Simulation summary

LuNbS4 (space group C2/c); DFT (PBEsol) (remark: doubtful: the gap is so narrow that the bands may be crossed or inverted); calculated band gap: 0.04 eV
Pt3Au (space group P4/mmm, no. 123); BEEF-vdW; calculated band gap: 0.00 eV
hafnium ditelluride (space group P6_3mc, no. 186), -1% biaxial strain in the (0001) plane; LAK; calculated band gap: 0.00 eV
CdMg3ZnS2Te3 (space group Cm, no. 8); hybrid DFT (HSE06); calculated band gap: 2.15 eV